Computed values

rev-vdW-DF2 run on the reaction NH2* → NH* + H* on Ni(111) (remark: this method missed its lab check) finished: ETS − EIS, with the adsorbed reactant as initial state = 0.74 eV
ωB97M-V/C-PCM//B3LYP-D4 run on the aqueous cleavage of the Si-Sb bond of SiH2(OH)-SbH2 (a cluster model of antimony-doped silicon) by water, 3 further explicit waters, in pure water, direct path with no adduct (remark: this method missed its lab check; the change with temperature is unreliable) finished: common logarithm of the transition-state theory (TST) rate per bond per second in pure water at 80 °C = 3.0, common logarithm of the transition-state theory (TST) rate per bond per second in pure water at 160 °C = 3.5
HSE06 + Boltzmann transport with a constant mean free path run on Nb5Ge3 [I4/mcm], r2SCAN structure (remark: not checked against measurements) finished: transverse orbital magnetoresistance Δρ/ρ at Bλ = 100 T nm (averaged over three axes) = 4.5 %, transverse orbital magnetoresistance Δρ/ρ at Bλ = 1000 T nm (averaged over three axes) = 70 %, orbital Δρ/ρ (B ∥ I, three-axis average, Bℓ = 100 T nm) = 1.9 %, orbital Δρ/ρ (B ∥ I, three-axis average, Bℓ = 1000 T nm) = 24 %
rev-vdW-DF2//r²SCAN+rVV10 run on atomic H adsorbed on hydroxylated α-Al2O3(1-102), with 4.1 terminal OH and 4.1 bridging OH per nm², coverage 0.82 per nm² (remark: not checked against measurements) finished: binding energy to the surface (negative if bound) = -0.84 eV, adsorption energy per half H2 molecule consumed, free H2 as reference = 1.59 eV
DFT-HSE06 run on LaIr2Ge2 [P4/nmm], r2SCAN structure finished: ⟨vF⟩ = 5.66 ×10⁵ m/s
PBEsol (partly with r²SCAN force constants) + T-matrix and Boltzmann transport run on zinc-blende GeSi [F-43m], Al on Si's site, ordered model, charge -1, no free-carrier scattering (remark: the same calculation in r2SCAN missed its lab check on dopants that give free carriers; the change in the bonds probably reaches beyond the atoms calculated; the real, disordered material conducts heat much less well) finished: defect concentration for a 10% reduction in lattice thermal conductivity at 300 K = 2.7e+19 cm⁻³, defect concentration for a 50% reduction in lattice thermal conductivity at 300 K = 4.6e+20 cm⁻³
harmonic transition-state theory on rev-vdW-DF2 run on reaction Ir(CH2CHCH2)(CH2CCH2)* → Ir(CH2CHCH2)* + CH2CCH2* on Si-terminated IrSi(011) (axes b < a < c) (remark: this method missed its lab check on barriers) finished: base-10 logarithm of the forward reaction rate constant in s⁻¹ at 200 °C = 4.2, base-10 logarithm of the forward reaction rate constant in s⁻¹ at 300 °C = 5.8, base-10 logarithm of the forward reaction rate constant in s⁻¹ at 400 °C = 6.8, log₁₀(k_−1/s⁻¹), reverse step, per site with θ = 1 for each reacting adsorbate, T = 300 °C = 7.9
B2GP-PLYP-D3(BJ)//ωB97X-D3(BJ) run on gas-phase MnOCl fragmenting into MnO and atomic chlorine (remark: not checked against measurements) finished: dissociation energy at 0 K = 3.96 eV
r²SCAN+rVV10 run on h-BN-like ZnO constrained to flat layers with 25% cation-site Mg forming continuous columns along [0001], supercell of Zn36Mg12O48, σij = 0 for all components finished: effective number of nearest neighbors of Zn = 4.7, d_mean(Zn), bond length = 2.037 Å, effective number of nearest neighbors of Mg = 4.7, d_mean(Mg), bond length = 2.030 Å, effective number of nearest neighbors of O = 4.7, d_mean(O), bond length = 2.035 Å
RPBE//rev-vdW-DF2 run on F/CoAl(110) adlayer system with atomic F on the mixed Al/Co termination, lateral cell area: 0.91 nm² (remark: not checked against measurements; lies above a mixture of thinner and denser layers in rev-vdW-DF2) finished: mean formation energy per adsorbate at 6.6 per nm², against F2(g) = -3.31 eV
ωB97X-D3(BJ) run on the product complex of the gas-phase ligand exchange SnCl4 + Zn(C2H5)2 → Sn(C2H5)Cl3 + Zn(C2H5)Cl, singlet finished: S − ΣS(free reactants) at 298 K, 1 bar = -161.7 J/(mol K), d(Cl–Zn) of the shorter extra bond linking the two reactants = 2.81 Å, Mayer bond order of the shorter additional Cl-Zn bond between the two reactants = 0.16, Cl···Zn separation in the longer of the additional bonds joining the reactants = 2.83 Å, Mayer bond order of the longer additional Cl-Zn bond between the two reactants = 0.15, Hirshfeld fragment charge (first reactant) = -0.25 e
DFT-r2SCAN run on amorphous In-Ga-O with In:Ga = 3:1, O atom (of a hydroxyl; neighbours In at 2.15 Å (which has 5 O), In at 2.19 Å (5 O); H at 0.982 Å; 0.98 Å from the defect) at interstitial H (charge -1; as a hydroxyl; nearest metals In at 2.7 Å, In at 2.7 Å, In at 2.7 Å, Ga at 2.8 Å and In at 3.2 Å) (remark: not checked against measurements; a learned potential made the glass; metals trap two of the electrons, and in HSE06 such forms are almost never as stable as charge +1; includes a lasting rearrangement of the glass; without the cell's charged background, about 0.2 eV higher per unit of positive charge; with the core hole its sign may differ) finished: initial-state O 1s core-level binding energy shift relative to the O average in the defect-free film = 0.74 eV, defect-induced initial-state shift in the O 1s binding energy of the same atom = 0.28 eV